DFT results

compound  symmetry  case  functional  remark  result  lab value
As2 Ga4 N1 P1  I-42m  -  GGA-PBEsol  -  elastic constant C44 67.04 GPa; Poisson's ratio (Hill) 0.256; empirical-model Hv 7.966 GPa; polycrystalline longitudinal sound velocity 5.525 km/s; polycrystalline shear wave velocity 3.164 km/s; elastic-constant Debye temperature TD 394.6 K  -
Ag3 Au3 In2  P3m1  -  PET-OMat-S (machine-learned potential)  -  elastic constant C11 93.79 GPa; elastic constant C12 71.44 GPa; elastic constant C13 54.38 GPa; elastic constant C33 99.03 GPa; elastic constant C44 -16.51 GPa  -
Ba1 Pd1 Si3  I4mm  (100) facet, 6.6 Å film  MS-PBEl  -  workfunction 3.41 eV  -
H4 I8 La1 Sc3  Imm2  -  r2SCAN+D3(BJ)  doubtful  conduction-band effective mass 1.56 m_0  -
Hf2TiInC  P4/mmm  -  r²SCAN  -  electronic DOS in a window of about ±0.4 eV centered on the Fermi energy 0.625 states/eV per atom  -
Ti2Pt2GeSi  R3m  neutral Ge vacancy (site 2 of 2), 48-atom cell, from the pure elements  HSE  doubtful: it includes the strain energy of another functional's geometry  defect formation enthalpy ΔHf 4.53 eV  -
In1 O4 Ta1  Cmmm  (100) facet, 10.1 Å film  r2SCAN+D3(BJ)-ATM  -  electron affinity 6.40 eV  -
Co1 Mg1  Fd-3m  neutral cobalt interstitial (Co_i), 24-atom cell  r²SCAN  -  electronic DOS in a window of about ±0.4 eV centered on the Fermi energy 0.784 states/eV per atom; DOS spin polarization near EF -54.78 %; net μ_spin per cell 19.56 μB; largest atomic spin magnetic moment 1.946 μB  -
LaHO2  P21/m  -  r²SCAN  -  mean bond length at the La site for 7-fold coordination 2.498 angstrom  -
Co1 Fe2  P-6m2  copper replacing cobalt (Cu_Co), 1 in 18  r2SCAN+rVV10  -  electronic DOS in a window of about ±0.4 eV centered on the Fermi energy 0.995 states/eV per atom; DOS spin polarization near EF -72.65 %; net μ_spin per cell 127.9 μB; largest atomic spin magnetic moment 2.807 μB  -
eta-Ti3N2  R-3m  oxygen replacing nitrogen (O_N), 1 in 14  WC  -  electronic DOS in a window of about ±0.4 eV centered on the Fermi energy 0.532 states/eV per atom  -
As1 H1 Sr1  P21/m  -  LDA  -  conduction-band effective mass 0.40 m_0  -
Li2 N2 U1  P-3m1  (11-20) facet, 8.6 Å film  LDA  -  magnetization M 0.32 μ_B/atom  -
ordered Cd0.8Hg0.2O  I4/m  (001) facet, 9.4 Å film  HSE  doubtful  electron affinity 4.91 eV  -
Ga5NAs4  Imm2  -  PET-OMAD-S (machine-learned potential)  -  min. optical phonon freq. at Γ (imag. as negative) 58.55 cm⁻¹  -
P1 S1 Sb2 Sc4  P2/m  neutral vacant antimony site (Va_Sb) (site 1 of 2), 32-atom cell, from the pure elements  HSE  doubtful: it includes the strain energy of another functional's geometry  defect formation enthalpy ΔHf 2.75 eV  -
Al5 Fe1  I4/mcm  neutral vacant aluminum site (Va_Al) (2-fold site), 24-atom cell, Al-rich  GGA-PBEsol  -  defect formation enthalpy ΔHf 2.08 eV  -
Al1 Au1 Y1  Pnma  gallium replacing gold (Ga_Au), 1 in 8  r2SCAN+SOC  -  electronic DOS in a window of about ±0.4 eV centered on the Fermi energy 0.448 states/eV per atom  -
Al2 Hf1 Ta2  P4/mbm  -  GGA-PBEsol  without LO-TO splitting  highest Γ-point phonon frequency 463 cm⁻¹  -
Au2 Ru1 Y3  P4/mmm  -  PET-OMat-S (machine-learned potential)  -  elastic constant C44 35.89 GPa; Poisson's ratio (Hill) 0.326; polycrystalline longitudinal sound velocity 3.821 km/s; polycrystalline shear wave velocity 1.943 km/s; elastic-constant Debye temperature TD 231.0 K  -
zinc-blende AlSb  -  lead replacing aluminum (Pb_Al), 1 in 27  DD-r2SCANH  doubtful: the k-mesh, or the interpolation on it, may be too coarse  computed max. energy gap near EF 0.336 eV; net μ_spin per cell 1 μB; largest atomic spin magnetic moment 0.088 μB  undoped AlSb (sphalerite, F-43m): band gap = 1.6 eV (298 K)
V3Al  P4/mmm  (110) surface, 8.6 Å film  SOGGA  -  electronic DOS in a window of about ±0.2 eV centered on the Fermi energy 1.082 states/eV per atom  -
Cu1 S4 Zr2  I41/amd  cadmium replacing copper (Cd_Cu), 1 in 4  optPBE-vdW  -  electronic DOS in a window of about ±0.4 eV centered on the Fermi energy 0.440 states/eV per atom  -
Nb1 S7 Se3 Sn3 Ta1  Cm  -  HSE06+D3(BJ)  -  computed band gap 0.36 eV  -